[SevenNet-0 (machine-learned potential)] Ge2Si5C5 in Cm: formation energy = 0.4 eV per atom